According to harmonic transition-state theory on optB88-vdW//rev-vdW-DF2, the reaction IrCl3* + Si* → IrCl2* + SiCl* on Ir(111) precovered with 7.8 Si per nm² (1.03 nm² cell) (remark: the same calculation in rev-vdW-DF2 missed its lab check on clean surfaces' barriers; the surface itself rearranges; a pose with a barely broken bond is lower; an adsorbed state may be short-lived; it may split as it lands; only an estimate, as no saddle converged; may be too fast, as any rise to the separated fragments isn't counted) has a log10 of the site-normalized forward rate constant in s⁻¹ at unit coverages, 200 °C of 13.0, a log10 of the site-normalized forward rate constant in s⁻¹ at unit coverages, 300 °C of 13.1 and a log10 of the site-normalized forward rate constant in s⁻¹ at unit coverages, 400 °C of 13.1. At the harmonic transition-state theory on rev-vdW-DF2 level, the reaction Al(N(CH₃)₂)2(Cp)* → Al(N(CH₃)₂)2* + (Cp)* on Al-terminated NiAl(100) (remark: this method missed its lab check on barriers; an adsorbate's ring lies on the surface, and has nearly left its metal) shows a log10 of the forward rate coefficient in s⁻¹ at 200 °C of 4.4, a log10 of the forward rate coefficient in s⁻¹ at 300 °C of 6.4 and a log10 of the forward rate coefficient in s⁻¹ at 400 °C of 7.8.